{"compound": "a-InGaZnO₄ at a low density of 5.24 g/cm³", "system": "Ga atom (bonded to 4 O at 1.79 to 1.90 Å) (the higher in coupling of 2 such), defect-free, quenched sample 3", "method": "r2SCAN with semicore states", "remark": "such values missed their lab check; a learned potential made the glass", "quadrupole interaction constant C_Q of the ⁷¹Ga nucleus [MHz]": 16.1}